Calculated properties

When interstitial H (H<sub>i</sub>) in Cd<sub>7</sub>HgTe<sub>8</sub> (F-43m) (under the most favorable growth conditions for the defect) is calculated with r2SCAN+rVV10 with HSE06 band edges, the formation energy with the Fermi level at midgap is 1.71 eV.

We ran r2SCAN with HSE06 band edges on Cl incorporated on the O sublattice (ClO) in X1-La<sub>2</sub>SiO<sub>5</sub> (at (0.11, 0.13, 0.95), Wyckoff 4e, for the growth condition that minimizes the defect's E<sub>f</sub>) and found that its formation energy with the Fermi level at midgap is 1.04 eV.

We ran r2SCAN with HSE06 band edges on interstitial Al (Al<sub>i</sub>) in bixbyite Dy<sub>2</sub>O<sub>3</sub> (under the most favorable growth conditions for the defect) (remark: further charges may be stable) and found that its formation energy with the Fermi level at midgap is -0.52 eV.

We ran r2SCAN with HSE06 band edges on a missing Si atom (VSi) in paracelsian-type Ga<sub>2</sub>SrSi<sub>2</sub>O<sub>8</sub> (at (0.45, 0.7, 0.06), Wyckoff 4e, for the growth condition that minimizes the defect's E<sub>f</sub>) and found that its formation energy with the Fermi level at midgap is 6.08 eV.

We ran r2SCAN with HSE06 band edges on Se vacancy in Ag2Ga2Se3S (C2) (site 4c at 0.24 0.24 0.27, in the growth that favours it most) and found that its formation energy with the Fermi level at midgap is 1.63 eV.

We ran r2SCAN with HSE06 band edges on Al incorporated on the Be sublattice (AlBe) in SnBeCu<sub>2</sub>Se<sub>4</sub> (I-4) (under the most favorable growth conditions for the defect) and found that its formation energy with the Fermi level at midgap is 0.29 eV.

We ran r2SCAN with HSE06 band edges on As on Si's site in MnAlSi (I4mm) (in the growth that favours it most) (remark: further charges may be stable) and found that its formation energy with the Fermi level at midgap is 1.64 eV.

We ran r2SCAN+rVV10 with HSE06 band edges on S vacancy in Cs2Ba3Cu2Sb2S10 (C2/m) (site 8j at 0.06 0.14 0.74, in the growth that favours it most) (remark: further charges may be stable; From another starting structure this defect rearranged the whole cell, so a lower form exists, its energies are upper limits, and its levels may be wrong) and found that its formation energy with the Fermi level at midgap is 0.22 eV.